{"formula": "Mo3Si", "sg": "Pm-3n", "case": "free-standing [110] nanowire (d = 0.43 nm), longitudinal transport at 300 K, one 7-atom Mo5Si2 unit per period", "xc": "PBEsol + non-self-consistent spin-orbit coupling on rescaled r2SCAN geometries", "remark": "not checked against measurements; functionals differ widely on its moments; gapped, so only thermal carriers conduct and the value is very unsure", "conductance in the ballistic limit [G₀]": 0.0001, "ballistic electrical conductance divided by cross-section area [×10¹⁵ S/m²]": 0.000, "specific ballistic conductance (G/A) divided by its bulk value": 0.000, "conductivity ratio σ/σ_bulk assuming equal, constant relaxation times": 0.000}
{"formula": "amorphous oxide of In and Ga in the atomic ratio 1:5", "case": "O atom (bonded to 1 In and 3 Ga; to 1 In and 2 Ga without the defect; 2.65 Å from the defect) at interstitial H (charge -1; as a hydroxyl; nearest metals Ga at 2.6 Å, Ga at 2.7 Å, Ga at 2.8 Å, Ga at 2.9 Å and Ga at 3.0 Å)", "xc": "r²SCAN", "remark": "such values missed their lab check; a learned potential made the glass; metals trap two of the electrons, and in HSE06 such forms are almost never as stable as charge +1; includes a lasting rearrangement of the glass", "¹⁷O QCC (C_Q) [MHz]": 3.51, "asymmetry parameter of the nuclear quadrupole interaction": 0.89}
{"formula": "amorphous oxide of Ga and Zn in the atomic ratio 1:1", "case": "Ga atom (bonded to 4 O; 3.49 Å from the defect) at an O vacancy (charge +2; the missing O was bonded to 2 Ga and 1 Zn; nearest metals Ga at 2.7 Å, Ga at 3.2 Å, Ga at 3.3 Å, Zn at 3.4 Å and Ga at 3.5 Å)", "xc": "r²SCAN", "remark": "not checked against measurements; a learned potential made the glass; includes a lasting rearrangement of the glass; without the cell's charged background, about 0.2 eV higher per unit of positive charge; with the core hole its sign may differ", "initial-state contribution to the Ga 1s binding energy shift from the average over Ga atoms in the defect-free film [eV]": -0.23, "Ga 1s binding energy shift in the initial-state approximation, relative to the same atom without the defect [eV]": -0.22}
{"formula": "amorphous oxide of In and Zn in the atomic ratio 1:3", "case": "O atom (neighbours Zn at 1.97 Å (which has 4 O), Zn at 2.00 Å (4 O), Zn at 2.03 Å (4 O), Zn at 2.15 Å (4 O); 2.53 Å from the defect) at an O vacancy (charge +2; the missing O was bonded to 4 Zn; nearest metals Zn at 2.2 Å, Zn at 2.4 Å, Zn at 2.5 Å, Zn at 2.8 Å and Zn at 3.5 Å), spectral broadening 1 eV, measured ZnO peak used as the energy calibration standard", "xc": "r2SCAN with a full core hole", "remark": "such values missed their lab check; a learned potential made the glass", "O K-edge absorption onset at a cross section of 0.25 Mb [eV]": 531.59, "center of gravity of the O K-edge absorption from 528 to 548 eV [eV]": 538.37, "photon energy of the 1st of 2 absorption maxima at the oxygen K edge [eV]": 534.9, "energy position of oxygen K-edge XANES peak 2 of 2 [eV]": 543.2}
{"formula": "amorphous phase of In-Ga-Zn-O with 4:2:3 cation stoichiometry", "case": "O atom (bonded to 3 In and 1 Zn; 3.27 Å from the defect) at an O vacancy with one H 3.4 Å away (charge -1; as H on metal; the missing O was bonded to 1 In, 1 Ga and 2 Zn; the metals nearest to the vacant site are In at 1.4 Å, In at 2.1 Å, In at 2.1 Å, Zn at 3.0 Å and Ga at 3.4 Å)", "xc": "HSE06 on r2SCAN geometries", "remark": "such values missed their lab check; a learned potential made the glass; metals trap two of the electrons, and in HSE06 such forms are almost never as stable as charge +1", "¹⁷O QCC (C_Q) [MHz]": -2.61}
{"formula": "IrSi", "sg": "Pnma", "case": "zirconium substituting for iridium, element-rich limits at μi = μi(pure element) or where a vacancy formation energy reaches zero, other compounds neglected", "xc": "RPBE on r2SCAN geometries", "remark": "not checked against measurements; may not be converged with the cell's size", "defect formation energy of dissolved Zr, Ir-rich chemical potentials, bulk Zr reference [eV]": 0.41, "defect formation energy of dissolved Zr, Si-rich chemical potentials, bulk Zr reference [eV]": -0.92}
{"formula": "pristine Pd(111)", "case": "O atom (bonded to C, and to Pd of the surface) of intact adsorbed acetic acid, adsorbed at an areal density of 0.95/nm²", "xc": "PBEsol ΔSCF on r2SCAN+rVV10 geometries", "remark": "not checked against measurements", "O 1s BE shift (after adding the work function of the surface without adsorbates, reference: O attached to C in AcOH vapor) [eV]": -1.09}
{"formula": "amorphous phase of In-Ga-Zn-O with 1:3:6 cation stoichiometry", "case": "H atom (neighbours Zn at 1.62 Å (which has 3 O), Zn at 1.67 Å (3 O); nearest O at 2.63 and 2.64 Å) at an O vacancy holding one H (charge -1; as H on metal; the missing O was bonded to 1 Ga and 3 Zn; nearest metals Zn at 1.7 Å, Ga at 1.8 Å, Zn at 2.1 Å, Zn at 2.1 Å and Ga at 3.4 Å)", "xc": "r²SCAN", "remark": "such values missed their lab check, which had only other elements; a learned potential made the glass; it may ionize in a larger cell; metals trap two of the electrons, and in HSE06 such forms are almost never as stable as charge +1", "²H quadrupole coupling C_Q (eQV_zz/h) [MHz]": 0.064, "asymmetry parameter of the nuclear quadrupole interaction": 0.59}
{"formula": "amorphous oxide of In and Zn in the atomic ratio 2:1", "case": "O atom (bonded to 3 In and 1 Zn; 2.99 Å from the defect) at an O vacancy (charge 0; the missing O was bonded to 3 In and 1 Zn; nearest metals In at 2.0 Å, In at 2.1 Å, In at 2.5 Å, Zn at 2.8 Å and In at 3.0 Å)", "xc": "LAK on r2SCAN geometries", "remark": "such values missed their lab check; a learned potential made the glass; it may ionize in a larger cell", "¹⁷O QCC (C_Q) [MHz]": 1.13}
{"formula": "gas-phase protolysis SiH(N(CH3)2)3 + HCOOH → SiH(N(CH3)2)2(OCHO) + HN(CH3)2", "xc": "ωB97M-V//ωB97X-D3(BJ)", "Eckart tunneling coefficient of the highest-lying transition state at 100 °C": 1, "Eckart tunneling coefficient of the highest-lying transition state at 200 °C": 1, "Eckart tunneling coefficient of the highest-lying transition state at 300 °C": 1, "Eckart tunneling coefficient of the highest-lying transition state at 400 °C": 1}
{"formula": "Si-I", "case": "interstitial fluorine atom next to a substitutional platinum dopant, total magnetic moment 0 μB for q = +1 and 1 μB for q = 0, metastable configuration at q = 0", "xc": "DD-r2SCAN", "remark": "it has rearranged away from the named sites; from an extrapolated curve; such barriers missed their lab check, and real ones can be far lower", "classical activation energy for electron capture at charge +1, from the CC diagram [eV]": 0.24, "classical barrier for hole capture at charge state 0 (configuration-coordinate diagram) [eV]": 1.55}
{"formula": "wurtzite Al0.75Sc0.25N with zirconium substituted on 6.25% of cation sites and a compensating cation-vacancy concentration of 2.08% of cation sites", "case": "(0001) epitaxial film, +3% biaxial strain, alloy modeled by one Al32Sc12Zr3N48 SQS", "xc": "r2SCAN+rVV10", "mean wurtzite internal parameter u": 0.4234, "mean of the two in-plane normal stresses (positive in tension) [GPa]": 7.7}
{"formula": "amorphous phase of In-Ga-Zn-O with 1:4:1 cation stoichiometry", "case": "O atom (bonded to 1 In and 2 Ga; 2.71 Å from the defect) at an O vacancy holding one H (charge +1; as H on metal; the missing O was bonded to 1 In and 2 Ga; nearest metals Ga at 2.0 Å, In at 2.1 Å, Ga at 2.2 Å, Ga at 3.1 Å and In at 3.6 Å)", "xc": "r²SCAN", "remark": "such values missed their lab check; a learned potential made the glass", "¹⁷O QCC (C_Q) [MHz]": 5.19, "asymmetry parameter of the nuclear quadrupole interaction": 0.53}
{"formula": "pristine Cu(111)", "case": "surface Cu atom (bonded to 9 Cu, and to W of the adsorbate; 0.3 Å below the adsorbate-free surface's top heavy atom) beside the adsorbed product of the step WCl5 → WCl4* + Cl*, adsorbed at an areal density of 1.14/nm²", "xc": "r2SCAN+rVV10", "remark": "may be in another magnetic state; the product may have lower forms", "shortest Cu–Cu bond [Å]": 2.34, "max. Cu-Cu bond distance [Å]": 2.57, "Cu(surface)-W(adsorbate) bond distance [Å]": 2.31}
{"formula": "B on Si's site with added H near the interface of HfO2 on Si(001)", "case": "8.6 Å into the Si from interface 1, the upper (001) face of Si against HfO2", "xc": "r²SCAN", "remark": "one site in one model; not checked against measurements", "binding energy of H relative to a free H atom (positive if bound), charge state -1 before and after binding [eV]": 1.21, "energy gained on binding a free hydrogen atom when the Fermi level lies at the valence band maximum of silicon [eV]": 2.21, "binding energy Eb with respect to a free H atom (EF at Si mid-gap, Eb > 0 if bound) [eV]": 1.83, "Eb vs. free H atom (EF = EC of Si, positive if bound) [eV]": 1.45}
{"formula": "Si0.5Ge0.5(100) with Si–Ge dimers carrying OH on Si and H on Ge, on alternate sides of the row", "case": "etch step (*GeH)(*Si)2Si(OH) + HF(g) → (*GeH)(*Si)SiF(OH) + *SiH (HF breaking the Si-Si back bond), site Si initially bonded to O (1.66 Å), Si (2.35 Å), Si (2.37 Å) and Ge (2.47 Å), 1.22 nm² cell", "xc": "RPBE//r2SCAN+rVV10", "remark": "not checked against measurements; one random arrangement of the alloy", "E_ads of the reactant prior to reaction (more negative = stronger binding) [eV]": -0.30, "reaction energy from the separated reactants to the product [eV]": -0.46}
{"formula": "bare β-Si3N4(0001)", "case": "reaction ZrCp(NMe2)3 → Zr(C5H5)(NMe2)2* + NMe2* (dissociative adsorption), in-plane supercell area of 1.50 nm²", "xc": "r2SCAN+rVV10", "TS bond length of the new Zr-N bond [Å]": 2.28, "TS bond length of the new N-Si bond [Å]": 1.78, "TS bond length of the scissile Zr-N bond [Å]": 3.34}
{"formula": "amorphous phase of In-Ga-Zn-O with 2:1:1 cation stoichiometry", "case": "O atom (neighbours Ga at 1.85 Å (which has 5 O), Zn at 1.90 Å (4 O), In at 2.21 Å (6 O)), non-defective cell, melt-quench realization 8, spectrum broadened by 1 eV, photon energies calibrated using the experimental ZnO peak", "xc": "r2SCAN with half a core hole", "remark": "such values missed their lab check; a learned potential made the glass", "O K-edge absorption onset at a cross section of 0.25 Mb [eV]": 531.95, "center of gravity of the O K-edge absorption from 528 to 548 eV [eV]": 538.75, "O K-edge XAS peak position (only peak) [eV]": 538.7}
{"formula": "germanium (100) surface in the 2×1 reconstruction with one hydrogen atom bonded to each dimer atom", "case": "Si atom (in C4H13N2Si; bonded to H and 2 N, and to Ge of the surface) of the adsorbed product of the step Ge-H* + SiH(NMe2)3 → Ge-SiH(NMe2)2* + HNMe2, adsorbed at an areal density of 0.78/nm²", "xc": "r2SCAN on r2SCAN+rVV10 geometries", "remark": "the product may have lower forms", "ground-state QTAIM charge of Si [e]": 2.45, "Bader charge of Si with the core hole (hole charge included) [e]": 1.83, "number of electrons gained by the adsorbate on core-hole formation from Bader analysis, which overestimates the charge transfer": 0.76}
{"formula": "gas-phase abstraction reaction of HfCl4 with GeH3 to give HfCl3 and GeH3Cl", "xc": "ωB97X-D3(BJ)", "Hirshfeld charge of Hf in the first product [e]": 0.57, "length of the newly formed Ge–Cl bond in the second product [Å]": 2.15, "Ge-Cl Mayer BO (bond formed, product 2)": 1.01, "charge on the germanium centre in the second product by Hirshfeld partitioning [e]": 0.33}
{"formula": "HfO4Zr", "sg": "Pc", "case": "yttrium substituting for zirconium next to scandium substituting for hafnium, polar orthorhombic phase, Hf and Zr in alternate (001) planes, charge -1, spin 1/2, about C1 symmetry, nucleus: Zr with 7 O at 1.99 to 2.27 Å, 3.13 Å from the atom with the most spin", "xc": "DD-PBE0 on HSE06 geometries", "remark": "this charge is never the stable one; the isotropic part is numerically unsure by about 3 MHz; the isotropic part lacks core polarization", "a_iso(⁹¹Zr) [MHz]": 2.21}
{"formula": "Sc segregant at the coincidence interface between Cu(111) and β-Si3N4(0001)", "case": "solute coverage 1 atom per 0.50 nm², 9:1 coincidence cell, 0° rotation, Si3N4 strained -0.3% and -0.3%", "xc": "r²SCAN", "remark": "not checked against measurements; an idealized interface, with no sites tried inside the Si3N4", "segregation energy at the most stable site, relative to a substitutional site in bulk Cu (negative = favorable segregation) [eV]": -1.54}
{"formula": "InP(110) slab, initially bare, with O surface coverage of 16.3 atoms per square nanometre", "case": "surface area of 1.47 nm² per cell", "xc": "r2SCAN+rVV10", "remark": "a rebuilt layer, which a real surface needn't reach; from a provisional projection", "mean oxygen–phosphorus ICOHP for newly added oxygen bonded to 1 indium and 1 phosphorus [eV]": -11.43, "average O–P bond order (ICOBI) for added O coordinated to 1 In and 1 P": 0.93, "mean ICOHP of O–In pairs for added O bonded to 1 In and 1 P [eV]": -4.37, "mean oxygen–indium bond order ICOBI for newly added oxygen bonded to 1 indium and 1 phosphorus": 0.52}
{"formula": "surface reaction BH3(ads) + Cl(ads) → BH2(ads) + HCl(ads) on Ru(0001) bearing 5.9 preadsorbed Cl per nm²", "case": "in-plane cell area 1.02 nm²", "xc": "harmonic transition-state theory on optB88-vdW//rev-vdW-DF2", "remark": "the same calculation in rev-vdW-DF2 missed its lab check on clean surfaces' barriers", "common logarithm of the rate constant of the forward reaction in s⁻¹ per site, at 200 °C and unit coverages": -5.5, "common logarithm of the rate constant of the forward reaction in s⁻¹ per site, at 300 °C and unit coverages": -2.3, "common logarithm of the rate constant of the forward reaction in s⁻¹ per site, at 400 °C and unit coverages": 0.0, "log10(k_rev/s⁻¹) at 300 °C, per site at unit coverages": 3.2}